Computed values

Within transition-state theory on HSE06-D3(BJ)//r²SCAN+rVV10 with a ωB97M-V cluster correction, the reaction Cl* + H* → HCl(g) (recombinative desorption) at the two atoms of one dimer (Ge-Cl and Ge-H) on H-precovered Si0.5Ge0.5(001)-(2×1), reaction site excepted, under −2.0% epitaxial strain to match Si (2.36 nm² surface cell) (remark: r2SCAN+rVV10 missed its lab check on barriers; one random arrangement of the alloy; the products lie above the transition state) is found to have a decadic logarithm of the kinetic constant for passing over the barrier, k in s⁻¹, at 400 °C of -1.4, a decadic logarithm of the kinetic constant for passing over the barrier, k in s⁻¹, at 600 °C of 2.0, a decadic logarithm of the kinetic constant for passing over the barrier, k in s⁻¹, at 800 °C of 4.1 and a decadic logarithm of the kinetic constant for passing over the barrier, k in s⁻¹, at 1000 °C of 5.5. Within transition-state theory on HSE06-D3(BJ)//r²SCAN+rVV10 with a CCSD(T) cluster correction, the etch step (*Si)(*SiH)2SiF + HF(g) + NH3(g) → (*Si)(*SiH)SiF2 + *SiH2 + NH3(g) (HF breaking the Si-Si chain bond, with NH3 as the proton's relay) on H-covered Si(110) with one adatom bound to each topmost Si (1.25 nm² surface cell) (remark: r2SCAN+rVV10 missed its lab check on barriers) is found to have a log10 of the rate constant in s⁻¹ for passage from the adsorbed state through the TS at 25 °C of -13.5, a log10 of the rate constant in s⁻¹ for passage from the adsorbed state through the TS at 250 °C of -2.6 and a log10 of the rate constant in s⁻¹ for passage from the adsorbed state through the TS at 600 °C of 3.1. The ligand transfer O* + NbF5 → O-NbF4* + F*, which hands F to a top Al atom (originally bonded to 3 O) on bare (0001) face of alpha-phase Al2O3 (1.37 nm² surface cell) was studied in transition-state theory on HSE06-D3(BJ)//r²SCAN+rVV10 (remark: not checked against measurements; a higher saddle may lie on the way), where its lg(k/s⁻¹) at 150 °C, reactant already adsorbed equals 12.0. Within transition-state theory on ωB97M-V//r²SCAN+rVV10 with a CCSD(T) cluster correction, the reaction O-MoOCl3* + H2O → O-MoOCl2(OH)* + HCl (co-reactant's ligand exchange; following O-H* + MoOCl4 → O-MoOCl3* + HCl; the grafted Mo is bonded to one O of the surface) on α-cristobalite SiO2(101) surface with a single-silanol density of 4.9 nm⁻² (1.63 nm² surface cell) (remark: r2SCAN+rVV10 missed its lab check on barriers; the products lie above the transition state) is found to have a common logarithm of the rate constant in s⁻¹ for the adsorbed reactant to cross the barrier at 300 °C of 6.0 and a common logarithm of the rate constant in s⁻¹ for the adsorbed reactant to cross the barrier at 400 °C of 6.9. Within transition-state theory on rev-vdW-DF2//r²SCAN+rVV10, the reaction H* + H* → H2(g) (recombinative desorption) at the two atoms of one dimer (Si-H and Si-H) on otherwise clean Si(001)-2×1 with one Ga atom at the nearest like top-layer site not bonded to the site (2.36 nm² surface cell) (remark: r2SCAN+rVV10 missed its lab check on barriers) is found to have a decadic logarithm of the kinetic constant for passing over the barrier, k in s⁻¹, at 400 °C of -4.0, a decadic logarithm of the kinetic constant for passing over the barrier, k in s⁻¹, at 600 °C of 0.0, a decadic logarithm of the kinetic constant for passing over the barrier, k in s⁻¹, at 800 °C of 2.6 and a decadic logarithm of the kinetic constant for passing over the barrier, k in s⁻¹, at 1000 °C of 4.3. Within transition-state theory on rev-vdW-DF2//r²SCAN+rVV10, the reaction RuCp2 → Ru(C5H5)* + C5H5* (dissociative adsorption) on bare Al(111) surface (1.10 nm² surface cell) (remark: r2SCAN+rVV10 missed its lab check on barriers; a higher saddle may lie on the way) is found to have a common logarithm of the rate constant in s⁻¹ for the adsorbed reactant to cross the barrier at 100 °C of -0.9, a common logarithm of the rate constant in s⁻¹ for the adsorbed reactant to cross the barrier at 200 °C of 2.1, a common logarithm of the rate constant in s⁻¹ for the adsorbed reactant to cross the barrier at 300 °C of 4.1 and a common logarithm of the rate constant in s⁻¹ for the adsorbed reactant to cross the barrier at 400 °C of 5.4. The reaction Si2Cl6 → SiCl3* + SiCl3* (dissociative adsorption; SiCl3 = trichlorosilyl) on bare β-Si3N4(0001) (1.50 nm² supercell) was studied in transition-state theory on r²SCAN+rVV10 (remark: this method missed its lab check on barriers), where its lg(k/s⁻¹) for passage over the barrier from the adsorbed state at 100 °C equals -10.8, its lg(k/s⁻¹) for passage over the barrier from the adsorbed state at 200 °C equals -5.7, its lg(k/s⁻¹) for passage over the barrier from the adsorbed state at 300 °C equals -2.4 and its lg(k/s⁻¹) for passage over the barrier from the adsorbed state at 400 °C equals 0.0. The etch step *Ga + *OH + HF(g) → *Ga-F + H2O(g) (HF turning OH into H2O) on hydroxylated β-Ga2O3(010), with 5.8 terminal OH and 5.8 bridging OH per nm² (1.37 nm² surface cell) was studied in transition-state theory on HSE06-D3(BJ)//r²SCAN+rVV10 (remark: not checked against measurements; the products lie above the transition state), where its log10 of the rate constant in s⁻¹ for passage from the adsorbed state through the TS at 25 °C equals 9.0, its log10 of the rate constant in s⁻¹ for passage from the adsorbed state through the TS at 250 °C equals 10.7 and its log10 of the rate constant in s⁻¹ for passage from the adsorbed state through the TS at 600 °C equals 11.6. The reaction SiH2Cl2(g) → SiH2Cl* + Cl* (dissociative adsorption) at the two atoms of one dimer (bare Si and bare Si) on H-covered silicon (001) surface with 2×1 periodicity, apart from the reaction site, containing one subsurface As atom just under the reaction site (2.36 nm² surface cell) was studied in transition-state theory on r²SCAN+rVV10 (remark: this method missed its lab check on barriers; a barrierless path may exist), where its common logarithm of the rate constant in s⁻¹ for the adsorbed reactant to cross the barrier at 800 °C equals 10.5 and its common logarithm of the rate constant in s⁻¹ for the adsorbed reactant to cross the barrier at 1000 °C equals 10.7.